{"compound": "1T-TiS2 monolayer, free-standing, with one top-side S point vacancy and one Nb atom", "system": "at the lowest-energy site", "method": "r2SCAN+rVV10", "remark": "the spin state depends on the k-mesh; a lower state that displaces an atom of the sheet isn't counted; a site away from the opening is lower", "local magnetic moment on the Nb atom from Hirshfeld partitioning [Bohr magnetons]": 0.22, "N↑ − N↓ [Bohr magnetons]": 3}